NbRhAl (space group P63/mmc); r2SCAN meta-GGA; plasma energy ħω_p 4.94 eV; RMS Fermi velocity 5.90 ×10⁵ m/s; λ × ρ_0 12.9 ×10⁻¹⁶ Ω m²; minimum plasma energy ħω_p 4.02 eV; maximum Drude plasma frequency 6.40 eV; product of resistivity and electron mean free path along the most favourable axis 9.80 ×10⁻¹⁶ Ω m²
cubic Ba2 Nb1 O6 Ta1 (space group Fm-3m, #225); r2SCAN meta-GGA; plasma energy ħω_p 4.20 eV; RMS Fermi velocity 5.66 ×10⁵ m/s; λ × ρ_0 16.3 ×10⁻¹⁶ Ω m²
SrZnGa2Sn (space group Imm2); r2SCAN meta-GGA; plasma energy ħω_p 3.94 eV; RMS Fermi velocity 8.37 ×10⁵ m/s; λ × ρ_0 28.6 ×10⁻¹⁶ Ω m²; minimum plasma energy ħω_p 2.39 eV; maximum Drude plasma frequency 4.85 eV; product of resistivity and electron mean free path along the most favourable axis 20.0 ×10⁻¹⁶ Ω m²
Sr2Ag3Sn4Ge (space group P-4m2); r2SCAN meta-GGA; plasma energy ħω_p 3.39 eV; RMS Fermi velocity 5.79 ×10⁵ m/s; λ × ρ_0 28.4 ×10⁻¹⁶ Ω m²; minimum plasma energy ħω_p 1.63 eV; maximum Drude plasma frequency 3.99 eV; product of resistivity and electron mean free path along the most favourable axis 21.5 ×10⁻¹⁶ Ω m²